Task: estimate the DFT (r2SCAN) result for an In atom (bonded to 6 O; 3.79 Å from the defect) at an O vacancy holding one H (charge -1; as H on metal; the missing O was bonded to 2 In and 1 Ga; nearest metals In at 1.6 Å, In at 2.1 Å, Ga at 2.4 Å, Zn at 3.6 Å and In at 3.9 Å) in amorphous InGaZnO_x (In/Ga/Zn molar ratio 10/1/1) (remark: not checked against measurements; a learned potential made the glass; it may ionize in a larger cell; metals trap two of the electrons, and in HSE06 such forms are almost never as stable as charge +1; without the cell's charged background, about 0.2 eV higher per unit of positive charge; with the core hole its sign may differ).
Answer: initial-state In 1s core-level shift (CLS) from the mean In binding energy in the defect-free film -0.32 eV and initial-state contribution to the In 1s binding energy shift, referenced to the same atom with no defect present 0.00 eV

Task: estimate the DFT (r2SCAN) result for an In atom (bonded to 5 O; 3.74 Å from the defect) at interstitial H (charge -1; as a hydroxyl; nearest metals Zn at 2.6 Å, In at 2.9 Å, In at 2.9 Å, Ga at 3.0 Å and In at 3.1 Å) in amorphous In-Ga-Zn oxide (In:Ga:Zn = 3:1:1) (remark: not checked against measurements; a learned potential made the glass; it may ionize in a larger cell; metals trap two of the electrons, and in HSE06 such forms are almost never as stable as charge +1; without the cell's charged background, about 0.2 eV higher per unit of positive charge; with the core hole its sign may differ).
Answer: initial-state In 1s core-level shift (CLS) from the mean In binding energy in the defect-free film 0.16 eV and initial-state contribution to the In 1s binding energy shift, referenced to the same atom with no defect present -0.09 eV

Task: estimate the DFT (r2SCAN) result for an In atom (bonded to 5 O; 3.20 Å from the defect) at an O vacancy holding one H (charge -1; as H on metal; the missing O was bonded to 3 In; nearest metals In at 1.7 Å, In at 1.8 Å, In at 2.2 Å, Zn at 3.1 Å and In at 3.2 Å) in amorphous InGaZnO4 (remark: not checked against measurements; a learned potential made the glass; it may ionize in a larger cell; metals trap two of the electrons, and in HSE06 such forms are almost never as stable as charge +1; without the cell's charged background, about 0.2 eV higher per unit of positive charge; with the core hole its sign may differ).
Answer: initial-state In 1s core-level shift (CLS) from the mean In binding energy in the defect-free film -0.23 eV and initial-state contribution to the In 1s binding energy shift, referenced to the same atom with no defect present -0.06 eV